First-principles data

one tungsten adatom on a 1×1 commensurate iridium overlayer two atomic layers thick on Ru(0001) was studied in transition-state theory on RPBE with r²SCAN+rVV10's prefactor (remark: not checked against measurements; the added element's arrangement is assumed), where its rate per path of hopping in the easiest direction (25 °C) equals 14 s⁻¹, its rate per path of hopping in the easiest direction (100 °C) equals 2700 s⁻¹, its rate per path of hopping in the easiest direction (250 °C) equals 1.1e+06 s⁻¹ and its rate per path of hopping in the easiest direction (400 °C) equals 3e+07 s⁻¹.
a Hf adatom on Al(111) was studied in transition-state theory on r²SCAN+rVV10 (remark: this method missed its lab check on barriers; only a scale, as the barrier is under 3 kT), where its rate per path of hopping in the easiest direction (250 °C) equals 9.9e+10 s⁻¹ and its rate per path of hopping in the easiest direction (400 °C) equals 1.7e+11 s⁻¹.